formula	space group	case	theory	remark	a_iso(¹⁴N) [MHz]	dipolar hyperfine coupling T of ¹⁴N (A∥ = A_iso + 2T) [MHz]	¹⁴N quadrupole coupling constant e²qQ/h [MHz]	net spin within the atom's Voronoi cell [electrons]
HfZrO4	Pc	N on O's site next to N on O's site, polar orthorhombic phase, Hf and Zr in alternate (001) planes, charge -1, spin 1/2, on the O site with 2 Hf and 1 Zr at a mean 2.11 Å and the O site with 2 Hf and 2 Zr at a mean 2.19 Å, about C1 symmetry, nucleus: N with 2 Zr at 2.09 to 2.20 Å and 2 Hf at 2.11 to 2.18 Å, part of the defect, 2.84 Å from the atom with the most spin	PBEsol on HSE06 geometries	this charge is never the stable one	5.35	4.85	-1.11	0.098